Within RPBE//rev-vdW-DF2, the reaction 5 Nb(CH3O)5(g) + 3 SiHCl3(g) → Nb5Si3(s) + 25 CO(g) + 69/2 H2(g) + 9 HCl(g) (remark: this method missed its lab check, putting depositions too far uphill) is found to have a ZPE-uncorrected reaction energy (electronic energies only) of 50.11 eV, a ΔG_rxn (200 °C, each gas at 1 bar) of 3.05 eV, a ΔG_rxn (300 °C, each gas at 1 bar) of -4.82 eV and a ΔG_rxn (400 °C, each gas at 1 bar) of -12.72 eV.
Within scalar-relativistic CCSD(T), the Ge + Kr system (two neutral atoms in free space) (lowest-energy state found, with respect to the isolated atoms) (remark: not checked against measurements) is found to have a pair interaction energy at an interatomic distance of 0.35 Å of 5024.4 eV, a pair interaction energy at an interatomic distance of 0.4 Å of 3520.1 eV, a pair interaction energy at an interatomic distance of 0.45 Å of 2514.7 eV, a pair interaction energy at an interatomic distance of 0.5 Å of 1838.3 eV, a pair interaction energy at an interatomic distance of 0.6 Å of 1056.9 eV and a pair interaction energy at an interatomic distance of 0.7 Å of 586.3 eV.
Within ωB97M-V//ωB97X-D3(BJ), gaseous B(vinyl)Cl2 (name: dichloro(vinyl)borane) is found to have a C 2p contribution to the orbital occupied by the extra electron at the optimized anion geometry of 54 %, a B 2p contribution to the orbital occupied by the extra electron at the optimized anion geometry of 26 %, a Cl 3p contribution to the orbital occupied by the extra electron at the optimized anion geometry of 9 %, a fraction of the relaxed anion's excess-electron orbital outside the occupied free-atom shells of 10 % and a root-mean-square (RMS) radius of the orbital occupied by the extra electron in the geometry-optimized anion of 2.0 angstrom.
Within rev-vdW-DF2, PH3* -> PH2* + H* on IrSi(011) with Si termination, in the b < a < c setting (remark: this method missed its lab check; the saddle has no imaginary mode on a rigid slab) is found to have a reaction barrier measured from the adsorbed reactant of 0.27 eV and an energy of the activated complex relative to the reactant in the gas phase of -0.97 eV.
the gas-phase oxidative addition RhCp + H2 → RhH2Cp was studied in r2SCAN-D4 on a saddle from the learned potential OrbMol-v2 (remark: not checked against measurements; DFT didn't confirm this saddle), where its transition-state electronic energy relative to the separated reactants (triplet path, step 1 of 2) equals -1.2 kJ/mol and its transition-state electronic energy relative to the separated reactants (triplet path, step 2 of 2) equals -90.9 kJ/mol.
Within rev-vdW-DF2//r2SCAN+rVV10, the reaction Mo(MeCp)(CO)2(NO) → Mo(CO)2(NO)* + MeCp* (opening one of the surface's Si-Si bonds; Mo(MeCp)(CO)2(NO) = dicarbonyl(methylcyclopentadienyl)(nitrosyl)molybdenum) on H-passivated Si(100)-2×1 with each dimer atom bonded to one H (1.18 nm² surface unit cell) (remark: not checked against measurements) is found to have a ΔE_rxn (separated reactants → adsorbed products) of 1.75 eV.
the solution-phase reaction CH3COOH + SiF(NH2)2(NHSiH3) → SiF(NH2)2(OC(O)(CH3)) + SiH3(NH2) (solvent: water) (undissociated species, c = 1 mol/L, pure H2O as implicit solvent only) was studied in LC-ωPBE-D3(BJ)/SMD//B3LYP-D4 (remark: checked against only a few measurements), where its free energy of reaction ΔGr (T = 25 °C) equals -13.6 kJ mol⁻¹.
one Cr adatom on freestanding monolayer h-BN with a single V_B, in-plane lattice expanded by 4% biaxially (at the first-order saddle point of the penetration path) was studied in r2SCAN+rVV10, where its perpendicular distance from the mid-plane of the sheet equals 0.00 angstrom, its Bader charge on the Cr atom equals 1.49 e, its Cr magnetic moment (Hirshfeld) equals 2.79 Bohr magnetons, its net spin moment equals 3 Bohr magnetons, its shortest chromium–nitrogen distance equals 1.79 angstrom and its energy penalty for distorting the sheet equals 0.38 eV.
Within r²SCAN, an In atom (bonded to 5 O at 2.10 to 2.29 Å) in amorphous multicomponent oxide with In, Ga and Zn cations in a mole ratio of 4:1:1 (undefected host, quenched structure no. 4) (remark: such values missed their lab check, which had only other elements; a learned potential made the glass) is found to have a QCC C_Q for In-115 of 222 MHz and a quadrupolar asymmetry of 0.84.
N in an interstitial position (N_i) in monoclinic HfO2 (P21/c) (net spin moment: 0 μB for charge +1, 1 μB for charge 0, metastable defect configuration for charge 0) was studied in HISS (remark: depends on the cell's size; the host also self-traps holes; such values missed their lab check), where its vertical luminescence energy for valence-band hole capture, initial defect charge 0 equals 5.23 eV.
the gas-phase dissociative ionization e⁻ + WO2Et2 → W(O)Et2⁺ (rearranged) + O + 2 e⁻ was studied in PBE0-D3(BJ)//ωB97X-D3(BJ) (remark: not checked against measurements), where its 0 K thermochemical threshold energy equals 13.88 eV.
Within r2SCAN+rVV10//rev-vdW-DF2, AlCl2I adsorbed on RhAl(110) exposing both Al and Rh atoms (remark: the same calculation in rev-vdW-DF2 missed its lab check; a pose with a barely broken bond is lower; some starts fell apart, so it may be short-lived) is found to have an E_ads (negative if bound) of -2.66 eV and a formation energy taking Al(s), HCl(g), HI(g) and H2(g) as the reference states of -5.68 eV.
Within RPBE ΔSCF on r2SCAN+rVV10 geometries, a C atom (in C2H5Ga; bonded to 3 H and C) of reacted GaEt3 (split into C2H5Ga (on Ru) and 2 × C2H5 (on Ru)) on clean (0001) surface of ruthenium (adsorbed at an areal density of 0.99/nm²) (remark: not checked against measurements; other products may be lower; the hole is probably overscreened in this small cell; a charge-transfer final state, so the main line may lie higher) is found to have a ΔEB(C 1s) relative to C bonded to 3 H and C in GaEt3(g), after adding the adsorbate-free surface's work function Φ of -0.61 eV.
Within HSE06, N_O in an amorphous-SiO2 stack between Mo(110) electrodes carrying 1.8×10¹⁴ additional O per cm² (N = 8.9×10¹³ cm⁻², a-SiO2 site coordinated to 2 Si, 8.9 Å from the electrode's outermost plane at interface 1) (remark: one site in one model) is found to have a defect charge state in electronic equilibrium with the electrode of -1 e, a Bader electron transfer from the defect to the electrode of -0.45, a shortest interatomic distance from the N atom to a bonded neighbor, Si of 1.6 angstrom and a QTAIM atomic charge of N of -2.33 e.
Within HSE06, Er at the W position (Er_W) in tungstenite (WS2) (P63/mmc) (Δμi = 0 for all elements, relative to the elemental phases) (remark: a hybrid suits this metal reservoir poorly; the guest's 4f shell is frozen; not checked against measurements) is found to have a formation energy with the Fermi level at midgap of 0.21 eV, a ground-state defect charge for EF − EV = Eg/2 of -1 e, a defect formation energy of the -1 charge state for EF at the valence band edge of 1.00 eV, a defect formation energy of the -2 charge state for EF at the valence band edge of 1.95 eV and a defect formation energy of the -3 charge state for EF at the valence band edge of 3.53 eV.
Within r2SCAN ΔSCF on r2SCAN+rVV10 geometries, a C atom (in C5H13O2Si; bonded to 2 H, C and Si) of reacted Si(nPr)(OMe)3 (split into C5H13O2Si (on Mo) and CH3O (on Mo)) on clean (110) surface of molybdenum (adsorbed at an areal density of 0.65/nm²) (remark: not checked against measurements; other products may be lower) is found to have a core-level C 1s binding-energy shift (relative to C bonded to 2 H, C and Si in gaseous Si(nPr)(OMe)3, after adding the adsorbate-free surface's work function) of -1.07 eV, an initial-state part of the C 1s shift (relative to C bonded to 2 H, C and Si in gaseous Si(nPr)(OMe)3, after adding the adsorbate-free surface's work function) of 1.78 eV and a final-state (screening) part of the C 1s shift (relative to C bonded to 2 H, C and Si in gaseous Si(nPr)(OMe)3, after adding the adsorbate-free surface's work function) of -2.85 eV.
Mo at the Si position (Mo_Si) in 4H-SiC (at the k site of Si, total magnetic moment 2 μ_B for q = 0 and 3 μ_B for q = -1) was studied in HISS + one-dimensional multiphonon theory with HSE06 coupling (remark: the spin is unsure; depends on where the coupling is taken; such values missed their lab check badly, and real capture can be far faster), where its electron trapping cross-section at 300 K, direct multiphonon mechanism, trap charge 0 before capture equals 5.9e-15 cm².
An O atom (neighbours Ga at 1.84 Å (which has 5 O), Ga at 1.86 Å (4 O), Ga at 1.97 Å (6 O)) in am-Ga2O3 (undefected host, quenched structure no. 3) was studied in r2SCAN ΔSCF (remark: not checked against measurements; a learned potential made the glass), where its O 1s binding energy relative to the average for oxygen in the defect-free film equals -0.66 eV.
Within HSE06-D3(BJ)//r2SCAN+rVV10, (benzene)(1,3-cyclohexadiene)ruthenium adsorbed on Cu2O(100) with a bridging OH density of 5.6 nm⁻², as a model of the native oxide on Cu (1.43 nm² surface unit cell) (remark: not checked against measurements) is found to have an adsorption energy of the intact molecule, negative when bound of -1.07 eV.
An O atom (bonded to 2 In, 1 Ga and 1 Zn; 3.48 Å from the defect) at interstitial H (charge +1; as a hydroxyl; nearest metals Ga at 2.3 Å, Zn at 2.4 Å, Ga at 2.8 Å, In at 3.1 Å and Zn at 3.2 Å) in amorphous multicomponent oxide with In, Ga and Zn cations in a mole ratio of 4:2:3 was studied in r²SCAN (remark: such values missed their lab check; a learned potential made the glass), where its ¹⁷O NMR quadrupolar coupling parameter C_Q equals 2.67 MHz and its quadrupolar asymmetry equals 0.68.
dissociative electron capture by Pt(OH) to form Pt + OH⁻ in the gas phase was studied in PBE0-D3(BJ)//ωB97X-D3(BJ) (remark: not checked against measurements; a ground state's spin is unsure), where its 0 K thermochemical threshold energy equals 1.38 eV.
Within optB88-vdW//rev-vdW-DF2, the reaction CHC* → C2* + H* on Si-terminated tetragonal WSi2(112) (remark: the same calculation in rev-vdW-DF2 missed its lab check; a much lower path may exist) is found to have a reaction barrier measured from the adsorbed reactant of 1.89 eV.
adsorbed SiCl3N(CH3)2 on the Mo–Si-terminated t-MoSi2(110) surface (t = tetragonal) was studied in rev-vdW-DF2 (remark: this method missed its lab check), where its E_ads (negative if bound) equals -1.71 eV and its ΔEf (references: CH4(g), NH3(g), SiH4(g), HCl(g), H2(g)) equals -2.80 eV.
atomic Cl on the Al/Ir-terminated IrAl(110) surface (2.0 Cl atoms/nm², most stable site) was studied in rev-vdW-DF2, where its maximum relaxation distance of any host atom equals 0.13 angstrom and its host-lattice strain energy equals 0.09 eV.